formula	symmetry	system	functional	remark	highest zone-center phonon frequency [cm-1]
intermetallic CaAg2Ga	R-3m	-	PET-OMAD-S (machine-learned potential)	without LO-TO splitting	211
SeTe2	P1	under biaxial strain of +1% in the (001) plane	DFT (LDA)	without LO-TO splitting	160